{"compound": "monoclinic Pd3AuSn", "space_group": "C2/c, monoclinic", "system": "(001) surface, 6.9 Å slab", "method": "HSE06", "remark": "doubtful: it includes the strain energy of another functional's geometry", "surface energy γ [J m-2]": 1.1}
{"compound": "monoclinic BaCuSbSe3", "space_group": "P2_1/m, monoclinic", "system": "(010) surface, 6.2 Å slab", "method": "GGA-PBEsol", "surface energy γ [J m-2]": 0.5}
{"compound": "tetragonal Ti5Zn4Al", "space_group": "P4/mmm, tetragonal", "system": "(110) surface, 7.9 Å slab", "method": "HSE06", "remark": "doubtful: it includes the strain energy of another functional's geometry", "surface energy γ [J m-2]": 1.7}
{"compound": "PdAu2Cu2Zn2", "space_group": "C2/m", "system": "(001) surface, 12.5 Å film", "method": "r²SCAN+SOC", "remark": "doubtful: it includes the strain energy of another functional's geometry", "surface energy γ [J m-2]": 1.4}
{"compound": "monoclinic Sr2SnS3", "space_group": "C2/c, monoclinic", "system": "(001) surface, 11.9 Å slab", "method": "r²SCAN", "remark": "doubtful: it includes the strain energy of another functional's geometry", "surface energy γ [J m-2]": 0.5}
{"compound": "monoclinic BiIn3Se6", "space_group": "P2_1/m, monoclinic", "system": "(010) surface, 6.2 Å slab", "method": "r²SCAN+rVV10", "surface energy γ [J m-2]": 0.7}
{"compound": "orthorhombic IrGe4", "space_group": "Ccce, orthorhombic", "system": "(001) surface, 5.7 Å slab", "method": "r²SCAN+SOC", "remark": "doubtful: it includes the strain energy of another functional's geometry", "surface energy γ [J m-2]": 0.9}
{"compound": "monoclinic BaScCuSe3", "space_group": "P2_1/m, monoclinic", "system": "(010) surface, 8.0 Å slab", "method": "r²SCAN", "surface energy γ [J m-2]": 0.6}
{"compound": "hexagonal LaAuAs", "space_group": "P6_3/mmc, hexagonal", "system": "(11-20) surface, 6.6 Å slab", "method": "HSE06", "remark": "doubtful: it includes the strain energy of another functional's geometry", "surface energy γ [J m-2]": 0.9}
{"compound": "tetragonal BaAg2InSe4", "space_group": "I-42m, tetragonal", "system": "(100) surface, 3.6 Å slab", "method": "HSE06", "remark": "doubtful: it includes the strain energy of another functional's geometry", "surface energy γ [J m-2]": 0.3}
{"compound": "Ca2In3", "space_group": "Fdd2", "system": "(100) surface, 5.4 Å film", "method": "HSE06", "remark": "doubtful: it includes the strain energy of another functional's geometry", "surface energy γ [J m-2]": 0.7}
{"compound": "tetragonal In4AlPAs4", "space_group": "I-4m2, tetragonal", "system": "(100) surface, 4.2 Å slab", "method": "PET-MAD-S 1.6 (machine-learned potential)", "surface energy γ [J m-2]": 0.5}
{"compound": "tetragonal KAuTe2", "space_group": "P4/mbm, tetragonal", "system": "(100) surface, 16.1 Å slab", "method": "GGA-PBEsol", "surface energy γ [J m-2]": 0.1}
{"compound": "orthorhombic ZrPdSb", "space_group": "Pnma, orthorhombic", "system": "(001) surface, 7.9 Å slab", "method": "mBEEF", "remark": "doubtful: it includes the strain energy of another functional's geometry", "surface energy γ [J m-2]": 1.5}
{"compound": "rhombohedral Cd2Zn2S3Se", "space_group": "R3m, rhombohedral", "system": "(11-20) surface, 4.0 Å slab", "method": "HSE06", "surface energy γ [J m-2]": 0.3}
{"compound": "orthorhombic MgHf2O5", "space_group": "Cmcm, orthorhombic", "system": "(001) surface, 10.4 Å slab", "method": "LAK", "remark": "doubtful: it includes the strain energy of another functional's geometry", "surface energy γ [J m-2]": 1.9}
{"compound": "tetragonal Zr5Te4", "space_group": "I4/m, tetragonal", "system": "(101) surface, 3.6 Å slab", "method": "GGA-PBEsol", "surface energy γ [J m-2]": 1.2}
{"compound": "Ag7Cu3", "space_group": "Amm2", "system": "(010) surface, 7.9 Å film", "method": "EAM (force field)", "surface energy γ [J m-2]": 1.0}
{"compound": "monoclinic Ca3Ir2B", "space_group": "C2/c, monoclinic", "system": "(110) surface, 12.2 Å slab", "method": "r²SCAN+SOC", "remark": "doubtful: it includes the strain energy of another functional's geometry", "surface energy γ [J m-2]": 1.0}
{"compound": "tetragonal Cs2AgAuCl2Br4", "space_group": "I4/mmm, tetragonal", "system": "(100) surface, 15.1 Å slab", "method": "GGA-PBEsol", "surface energy γ [J m-2]": 0.1}
{"compound": "monoclinic Co3AlSi5", "space_group": "C2/c, monoclinic", "system": "(100) surface, 11.4 Å slab", "method": "LDA", "remark": "doubtful: it includes the strain energy of another functional's geometry", "surface energy γ [J m-2]": 2.0}
{"compound": "trigonal Ba2Zn2O2SeTe", "space_group": "P3m1, trigonal", "system": "(11-20) surface, 6.3 Å slab", "method": "r²SCAN", "surface energy γ [J m-2]": 0.5}
{"compound": "Hf3NbAl2", "space_group": "P-3m1", "system": "(10-10) surface, 8.3 Å film", "method": "vdW-DF-cx", "remark": "doubtful: it includes the strain energy of another functional's geometry", "surface energy γ [J m-2]": 2.4}
{"compound": "Be2Zn3SSe4", "space_group": "Cm", "system": "(010) surface, 7.6 Å film", "method": "HISS", "remark": "doubtful: it includes the strain energy of another functional's geometry", "surface energy γ [J m-2]": 0.4}